{"compound": "Y2I3 (yttrium iodide)", "space_group": "C2/m", "method": "r2SCAN+rVV10", "shortest Y–I distance [Å]": 3.02}
{"compound": "Y-Pd-Ag compound Y2Pd5Ag", "space_group": "Pbam", "method": "r²SCAN", "shortest Pd–Ag distance [Å]": 2.86, "shortest Y–Pd distance [Å]": 2.86, "shortest Pd–Pd bond length [Å]": 2.89}
{"compound": "Ba2AuZrS5 (barium gold zirconium sulfide)", "space_group": "Cmc21", "method": "r2SCAN+rVV10", "shortest Au–S distance [Å]": 2.33, "shortest Zr–S distance [Å]": 2.47, "shortest Ba–S distance [Å]": 3.07}
{"compound": "Ti3Pd4Sb4 (titanium palladium antimonide)", "space_group": "Pm", "method": "r²SCAN", "shortest Pd–Sb distance [Å]": 2.59, "shortest Ti–Sb distance [Å]": 2.73}
{"compound": "C26H34N2O4", "space_group": "P1", "method": "r2SCAN+rVV10", "shortest C–H distance [Å]": 1.08, "shortest C–O distance [Å]": 1.23, "shortest C–N distance [Å]": 1.35, "shortest C–C bond length [Å]": 1.39, "shortest O–N distance [Å]": 1.39}
{"compound": "Ca2ZrRh4As3 (calcium zirconium rhodium arsenide)", "space_group": "P-4m2", "method": "r²SCAN", "shortest Rh–As distance [Å]": 2.43, "shortest Zr–Rh distance [Å]": 2.62, "shortest Ca–As distance [Å]": 3.09}
{"compound": "Cs3Pm2TmTe6 (cesium promethium thulium telluride)", "space_group": "C2/m", "method": "r2SCAN+rVV10", "shortest Tm–Te distance [Å]": 3.07, "shortest Pm–Te distance [Å]": 3.16, "shortest Cs–Te distance [Å]": 3.76}
{"compound": "Nb-V-Pd compound NbVPd4", "space_group": "Pmmm", "method": "r²SCAN", "shortest Pd–Pd bond length [Å]": 2.70, "shortest V–Pd distance [Å]": 2.74, "shortest Nb–Pd distance [Å]": 2.78}
{"compound": "Ca3MgAg3", "space_group": "C2/m", "method": "r²SCAN", "shortest Mg–Ag distance [Å]": 2.72, "shortest Ag–Ag bond length [Å]": 2.75, "shortest Ca–Ag distance [Å]": 3.14}
{"compound": "C11H14N2O3", "space_group": "P1", "method": "r2SCAN+rVV10", "shortest H–N distance [Å]": 1.02, "shortest C–H distance [Å]": 1.08, "shortest C–O distance [Å]": 1.23, "shortest C–N distance [Å]": 1.29, "shortest C–C bond length [Å]": 1.38}
{"compound": "Cu7Mn11O24 (copper manganese oxide)", "space_group": "P1", "method": "r2SCAN+U", "shortest Mn–O distance [Å]": 1.87, "shortest Cu–O distance [Å]": 1.94}
{"compound": "Zr2PdGe2 (zirconium palladium germanide)", "space_group": "C2/m", "method": "r²SCAN", "shortest Pd–Ge distance [Å]": 2.45, "shortest Zr–Ge distance [Å]": 2.77}